isolated neutral N–Se diatomic system, lowest electronic state found, head-on collision, by centre-of-mass energy by scalar-relativistic MP2 (remark: not checked against measurements) -> turning-point distance for a collision energy of 1 eV 1.308 Å, turning-point distance for a collision energy of 3 eV 1.264 Å, turning-point distance for a collision energy of 10 eV 1.165 Å, turning-point distance for a collision energy of 30 eV 1.020 Å, turning-point distance for a collision energy of 100 eV 0.812 Å, turning-point distance for a collision energy of 1000 eV 0.3934 Å
isolated neutral Zn–Kr diatomic system, lowest electronic state found, head-on collision, by centre-of-mass energy by scalar-relativistic MP2 (remark: not checked against measurements) -> turning-point distance for a collision energy of 1000 eV 0.596 Å, turning-point distance for a collision energy of 3000 eV 0.4141 Å
an isolated pair of neutral V atoms, lowest electronic state found, head-on collision, by centre-of-mass energy by scalar-relativistic r2SCAN (remark: not checked against measurements) -> turning-point distance for a collision energy of 300 eV 0.689 Å, turning-point distance for a collision energy of 1000 eV 0.4998 Å, turning-point distance for a collision energy of 3000 eV 0.3345 Å
isolated neutral He–Zn diatomic system, lowest electronic state found, head-on collision, by centre-of-mass energy by scalar-relativistic ωB97M-V (remark: not checked against measurements) -> turning-point distance for a collision energy of 1 eV 1.825 Å, turning-point distance for a collision energy of 3 eV 1.411 Å, turning-point distance for a collision energy of 10 eV 1.057 Å, turning-point distance for a collision energy of 30 eV 0.804 Å, turning-point distance for a collision energy of 100 eV 0.555 Å, turning-point distance for a collision energy of 300 eV 0.3698 Å
isolated neutral Mn–I diatomic system, lowest electronic state found, head-on collision, by centre-of-mass energy by scalar-relativistic PBE0 (remark: not checked against measurements) -> turning-point distance for a collision energy of 1000 eV 0.619 Å, turning-point distance for a collision energy of 3000 eV 0.4421 Å
isolated neutral As–W diatomic system, lowest electronic state found, head-on collision, by centre-of-mass energy by scalar-relativistic r2SCAN (remark: not checked against measurements) -> turning-point distance for a collision energy of 300 eV 0.899 Å, turning-point distance for a collision energy of 1000 eV 0.668 Å, turning-point distance for a collision energy of 3000 eV 0.4942 Å
an isolated pair of neutral Xe and Bi atoms, lowest electronic state found, head-on collision, by centre-of-mass energy by scalar-relativistic LDA (remark: not checked against measurements; lacks spin-orbit coupling, which matters here) -> turning-point distance for a collision energy of 1 eV 2.682 Å, turning-point distance for a collision energy of 3 eV 2.328 Å, turning-point distance for a collision energy of 10 eV 2.000 Å, turning-point distance for a collision energy of 30 eV 1.689 Å, turning-point distance for a collision energy of 100 eV 1.348 Å
isolated neutral Mn–Hf diatomic system, lowest electronic state found, head-on collision, by centre-of-mass energy by scalar-relativistic CCSD(T) (remark: not checked against measurements; lacks spin-orbit coupling, which matters here; less sure, as one determinant describes the pair poorly) -> turning-point distance for a collision energy of 1 eV 1.837 Å, turning-point distance for a collision energy of 3 eV 1.669 Å, turning-point distance for a collision energy of 10 eV 1.443 Å, turning-point distance for a collision energy of 30 eV 1.255 Å
an isolated pair of neutral Na and Mn atoms, lowest electronic state found, head-on collision, by centre-of-mass energy by scalar-relativistic MP2 (remark: not checked against measurements; less sure, as one determinant describes the pair poorly) -> turning-point distance for a collision energy of 3 eV 1.917 Å
isolated neutral Rb–Cd diatomic system, lowest electronic state found, head-on collision, by centre-of-mass energy by scalar-relativistic ωB97M-V (remark: not checked against measurements) -> turning-point distance for a collision energy of 1 eV 2.708 Å, turning-point distance for a collision energy of 3 eV 2.292 Å, turning-point distance for a collision energy of 10 eV 1.844 Å, turning-point distance for a collision energy of 30 eV 1.503 Å, turning-point distance for a collision energy of 100 eV 1.177 Å, turning-point distance for a collision energy of 300 eV 0.923 Å
isolated neutral Si–Fe diatomic system, lowest electronic state found, head-on collision, by centre-of-mass energy by scalar-relativistic ωB97M-V (remark: not checked against measurements) -> turning-point distance for a collision energy of 1 eV 1.647 Å, turning-point distance for a collision energy of 3 eV 1.549 Å, turning-point distance for a collision energy of 10 eV 1.354 Å, turning-point distance for a collision energy of 30 eV 1.130 Å, turning-point distance for a collision energy of 100 eV 0.885 Å, turning-point distance for a collision energy of 300 eV 0.672 Å
an isolated pair of neutral S and K atoms, lowest electronic state found, head-on collision, by centre-of-mass energy by scalar-relativistic CCSD(T) (remark: not checked against measurements) -> turning-point distance for a collision energy of 1000 eV 0.4451 Å, turning-point distance for a collision energy of 3000 eV 0.2852 Å
isolated neutral Si–Sc diatomic system, lowest electronic state found, head-on collision, by centre-of-mass energy by scalar-relativistic r2SCAN (remark: not checked against measurements) -> turning-point distance for a collision energy of 1000 eV 0.4349 Å, turning-point distance for a collision energy of 3000 eV 0.2785 Å
isolated neutral Fe–Tl diatomic system, lowest electronic state found, head-on collision, by centre-of-mass energy by scalar-relativistic LDA (remark: not checked against measurements) -> turning-point distance for a collision energy of 300 eV 0.885 Å, turning-point distance for a collision energy of 1000 eV 0.657 Å, turning-point distance for a collision energy of 3000 eV 0.4787 Å
isolated neutral Zr–Bi diatomic system, lowest electronic state found, head-on collision, by centre-of-mass energy by scalar-relativistic PBE0 (remark: not checked against measurements; lacks spin-orbit coupling, which matters here) -> turning-point distance for a collision energy of 1 eV 2.112 Å, turning-point distance for a collision energy of 3 eV 2.025 Å, turning-point distance for a collision energy of 10 eV 1.835 Å, turning-point distance for a collision energy of 30 eV 1.584 Å, turning-point distance for a collision energy of 100 eV 1.273 Å
isolated neutral Co–Au diatomic system, lowest electronic state found, head-on collision, by centre-of-mass energy by scalar-relativistic r2SCAN (remark: not checked against measurements; r2SCAN's free Co atom has a configuration that isn't the lowest in CCSD(T)) -> turning-point distance for a collision energy of 1 eV 1.827 Å, turning-point distance for a collision energy of 3 eV 1.742 Å, turning-point distance for a collision energy of 10 eV 1.576 Å, turning-point distance for a collision energy of 30 eV 1.361 Å, turning-point distance for a collision energy of 100 eV 1.102 Å